Co/Mo(110) (single adatom, 1.5% biaxial compression) was studied in transition-state theory on r²SCAN+rVV10 (remark: not checked against measurements; functionals disagree on its spin), where its rate per path of hopping in the easiest direction (25 °C) equals 1.4e+06 s⁻¹, its rate per path of hopping in the easiest direction (100 °C) equals 2.5e+07 s⁻¹, its rate per path of hopping in the easiest direction (250 °C) equals 6.9e+08 s⁻¹ and its rate per path of hopping in the easiest direction (400 °C) equals 4.3e+09 s⁻¹.
Within rev-vdW-DF2, CH3CH(CH3)NCH2 adsorbed on Ni/Si-terminated NiSi(010) (axes b < a < c) is found to have a shortest bond from adsorbate C to surface Si of 1.93 Å, a shortest bond from adsorbate N to surface Si of 1.80 Å, a shortest bond from adsorbate N to surface Ni of 2.21 Å, a longest C-N bond length within the adsorbate of 1.50 Å and a longest C-C bond length within the adsorbate of 1.53 Å.
Rh substituting for one Ni atom at a depth of 0.7 Å in Si-terminated NiSi$_{2}$(111) was studied in rev-vdW-DF2 (remark: this method missed its lab check on pure metals), where its substitution energy (Rh taken from solid Rh, Ni returned to ferromagnetic solid Ni) equals -0.46 eV and its segregation energy (from the like site 3.8 Å deep, negative if this site is favored) equals 0.11 eV.
Si$_{2}$H$_{6}$* + Cl* → SiH$_{3}$SiH$_{2}$* + HCl* on the Si-terminated IrSi(011) surface (b < a < c) was studied in harmonic transition-state theory on r²SCAN+rVV10//rev-vdW-DF2 (remark: the same calculation in rev-vdW-DF2 missed its lab check on barriers), where its log10 of the forward rate constant in s⁻¹ (200 °C, per site at unit coverages) equals -0.2, its log10 of the forward rate constant in s⁻¹ (300 °C, per site at unit coverages) equals 2.0 and its log10 of the forward rate constant in s⁻¹ (400 °C, per site at unit coverages) equals 3.6.